bare β-Ga2O3(010), etch step *GaF + HF(g) → *GaF-F + H (on 1 O), where F is shared with Ga (HF splitting its H-F bond; once the site has reacted with 1 HF), 1.37 nm² cell by HSE06-D3(BJ)//r2SCAN+rVV10 (remark: not checked against measurements; other bonds change too; the surface is metastable, as it has a lower form) -> energy change for the same dissociation from isolated reactants to the lowest-energy product found, in any bonding arrangement -1.68 eV